Computed values

rev-vdW-DF2 run on solid Si8H8O12 (SMILES O1[SiH]2O[SiH]3O[SiH]4O[SiH]1O[SiH]1O[SiH](O2)O[SiH](O3)O[SiH](O4)O1), molecular crystal, sp. gr. R-3, Z(primitive) = 1 (remark: this method missed its lab check on differences between like compounds) finished: change in zero-point energy on sublimation = -3.0 kJ/mol
r2SCAN+rVV10 run on Si(nPr)Cl3 adsorbed on hydroxylated α-Al2O3(0001), with 15.3 bridging OH per nm², molecular adsorbate, areal density 0.73 nm⁻² finished: shortest hydrogen bond (O-H···Cl, from the surface's H to the acceptor) = 2.52 Å, largest change in Si-Cl bond length on adsorption = 0.013 Å